* amorphous SiO2 with 4.1 OH per nm², reaction O-H* + Ru(tmm)(CO)3 → O-Ru(CO)3(tmm·H)* (Ru(tmm)(CO)3 = tricarbonyl(trimethylenemethane)ruthenium) at a full inhibitor layer of 1,2,4-triazole (bound by triazole + OH* → C2H2N3* + H2O; 3.4 per nm²), less one molecule per cell,, 1.45 nm² cell, gas at 10 Pa: transition-state theory on ωB97M-V//r2SCAN+rVV10 (remark: not checked against measurements; one patch of a glass that a learned potential made; the slab has a lower form; with estimated vibrations) Arrhenius activation energy of the reaction from the adsorbed state (250 °C) 1.44 eV, log10 of the rate constant of the reaction from the adsorbed state in s⁻¹ (250 °C) -1.1, log10 of the reverse rate constant in s⁻¹ (250 °C) 1.6, log10 of the forward rate per site in s⁻¹, ignoring the reverse reaction (250 °C) -8.9